Computed values

Crystal & Symmetry & Case & Method & Unit cell dimension a [Å] & c lattice constant [Å] & Mass per unit volume [g/cm³] & Average nearest-neighbor distance [Å] & Shortest Al–X distance (X in the first shell) [Å] & Largest Al–ligand distance in the first coordination shell [Å] \\
\hline
AlIn$_{3}$O$_{6}$ & R3 & ε$_{biax}$ = -1.6% in the (0001) plane & PBE & 5.298 & 14.45 & 6.629 & 2.003 & 1.923 & 1.995 \\